First-principles data

compound & symmetry & case & theory & remark & result \\
\hline
LaY3Te4F4 & P2/m & - & DFT-HSE06 & - & average distance from La to its 6 nearest neighbors 3.130 Å; average distance from Y to its 6 nearest neighbors 2.627 Å \\
CaMg$_{2}$Bi$_{2}$ & P$\bar{3}$m1 & - & DFT-HSE06 & - & computed lowest direct bandgap 1.076 eV \\
ZnGeO$_{3}$ & R$\bar{3}$ & lattice fixed to that of ZnSnO$_{3}$ & GW (G₀W₀@HSE06) & - & computed lowest direct bandgap 3.374 eV \\
LaY$_{3}$P$_{4}$ & Pm$\bar{3}$m & - & DFT-PBEsol & - & formation energy -1.61 eV/atom \\
K$_{2}$Sn$_{2}$Se$_{5}$O & P1 & - & DFT-PBEsol & doubtful: it relaxed to a cell whose proportions differ from the given one's by over 8%; without LO-TO splitting & ω$_{max}$(Γ) 532 cm⁻¹ \\
Sc$_{3}$Pt$_{2}$In & P4/mmm & - & MS1 & - & average volume per atom 19.4 Å³ per atom \\
B2 RhAl & Pm-3m & -2% biaxial strain in the (111) plane & DFT-HSE06 & - & computed band-gap energy 0.00 eV \\
LiO$_{8}$ & Cm & at 6 gigapascals & DFT-r2SCAN & - & average volume per atom 9.1 Å³ per atom \\
CaLa$_{2}$SnN & P4/mmm & - & DFT-HSE06 & - & incompressibility 71 GPa \\
ordered TiTa$_{0.5}$Nb$_{1.5}$ & Cmmm & - & DFT-HSE06 & - & average volume per atom 17.6 Å³ per atom \\
CaMgGa2 & Fm-3m & - & DFT-r2SCAN & - & density 4.004 g cm⁻³; average nearest-neighbor distance ⟨d$_{NN}$⟩ 3.017 Å; lattice parameter along the a axis 6.966 Å; mean distance between the gallium site and the 8 closest atoms 3.017 Å \\
Ba2TlO3Br & P4/nmm & - & DFT-HSE06 & - & computed lowest direct bandgap 2.182 eV; hole effective mass m$_{h}$* harmonically averaged over directions 0.691 m_0 \\
WPtAg & P4/nmm & biaxial ε$_{∥}$ = +2.4%, (001) plane & optB88-vdW & - & computed band-gap energy 0.00 eV \\
Rb$_{2}$CdSnBr$_{6}$ & R3 & - & evGW0@r2SCAN & - & computed band-gap energy 3.06 eV \\
antiperovskite Ca$_{3}$SnO & - & - & GAM & doubtful & min. optical phonon freq. at Γ (imag. as negative) 124.7 cm⁻¹ \\
Cs2SeI4 & I4/mmm & +3% biaxial strain in the (001) plane, other dimensions held & DFT-PBEsol & - & static dielectric constant 7.2 \\
MoRuIrO6 & P3m1 & -0.5% biaxial strain in the (0001) plane & HSE12s & - & average volume per atom 9.3 Å³ per atom \\
K$_{2}$SnCl$_{6}$ & P$\bar{3}$m1 & - & DFT-r2SCAN & - & highest zone-center phonon frequency of the computed cell 311.1 cm⁻¹ \\
Rb$_{2}$NaAlH$_{6}$ & Fm$\bar{3}$m & - & DFT-PBEsol & - & formation energy -0.28 eV/atom \\
CsIBr$_{6}$ & R$\bar{3}$m & - & DFT-PBEsol & doubtful: two programs disagree under PBEsol & mean electronic dielectric constant ε$_{∞}$ 8.182; polarization-averaged long-wavelength refractive index 2.860 \\
fluorite-type BaBr$_{2}$ & - & - & PET-OMat-S+D3(BJ) (machine-learned potential) & - & highest zone-center phonon frequency of the computed cell 120.8 cm⁻¹ \\
ScHfW$_{4}$ & F$\bar{4}$3m & - & PET-OMAD-S (machine-learned potential) & - & min. optical phonon freq. at Γ (imag. as negative) 125.5 cm⁻¹ \\
MgSc$_{2}$In & Fm$\bar{3}$m & - & DFT-HSE06 & - & computed band-gap energy 0.00 eV \\
GaAl$_{2}$P$_{2}$Sb & Imm2 & lattice fixed to that of GaAl$_{2}$P$_{2}$As & DFT-HSE06 & - & computed lowest direct bandgap 1.453 eV \\
CrCdAlF$_{6}$ & P312 & - & DFT-HSE06 & doubtful: two programs disagree under PBEsol & computed band-gap energy 3.40 eV \\
TiAlC & P4/nmm & - & AM05 & doubtful: it includes the strain energy of another functional's geometry & formation energy -0.49 eV/atom \\
MgLa2Y & P4mm & -1.6% biaxial strain in the (001) plane & DFT (LDA) & - & near-Fermi-level density of states (DOS, window half-width ≈ 0.2 eV) 1.218 states/eV per atom; avg. Fermi velocity v$_{F}$ 2.843 10⁵ m/s; ΔE vs. the undeformed cell 1.598 meV atom⁻¹; average in-plane stress (tensile positive) -0.508 GPa \\
Pd$_{3}$PtGe$_{4}$ & Pm & - & PET-MAD-S 1.6 (machine-learned potential) & - & G$_{VRH}$ 50.69 GPa; Hill-averaged Young's modulus 133.7 GPa; highest zone-center phonon frequency of the computed cell 229.5 cm⁻¹; enthalpy of mixing ΔH$_{mix}$ from the Pnma end members PtGe and PdGe -10.20 meV atom⁻¹; polycrystalline Poisson's ratio ν (Hill average) 0.319; polycrystalline longitudinal elastic wave velocity v$_{l}$ 4.308 km/s \\
RhIrNi2Al4 & Pmm2 & - & MACE-MPA-0 (machine-learned potential) & without LO-TO splitting & ω$_{max}$(Γ) 343 cm⁻¹ \\
ordered Ba$_{0.75}$Sr$_{0.25}$O & Pm$\bar{3}$m & - & DFT-PBEsol & without LO-TO splitting & ω$_{max}$(Γ) 218 cm⁻¹ \\
Na$_{3}$AgCl$_{3}$Br & Pm$\bar{3}$m & - & vdW-DF-cx & - & average volume per atom 23.1 Å³ per atom \\
fcc Au & - & (111) biaxial strain, ε$_{∥}$ = +3%, ε$_{⊥}$ = 0 & N12 & - & basal-plane resistivity scaling figure of merit (ρ$_{0λ}$) 8.826 10⁻¹⁶ Ω m²; c-axis resistivity–mean free path product 8.726 10⁻¹⁶ Ω m²; ΔE vs. the undeformed cell 25.94 meV atom⁻¹; average in-plane stress (tensile positive) 7.676 GPa \\